When ZnIr₃Ca₃Ge₄ [#160] (NM calculation) is calculated with DFT-r2SCAN, the E_f is -0.6 eV per atom.